Computed values

Q: What does r2SCAN give for Na2HgPdF8 (space group P2/m)?
A: The mean Bader basin volume V_Bader of Na is 8.3 Å^3, the mean Bader basin volume V_Bader of Hg is 21.1 Å^3, the mean Bader basin volume V_Bader of Pd is 10.3 Å^3 and the mean Bader basin volume V_Bader of F is 15.7 Å^3.

Task: estimate the r2SCAN result for MgGa5 (space group C2/m).
Answer: electric field gradient (EFG) Vzz at magnesium nuclei 0.77 ×10²¹ V/m², EFG asymmetry parameter η at the Mg site 0.71, Mg quadrupolar coupling magnitude 3.69 MHz and max. NQR freq. (Mg) 1.02 MHz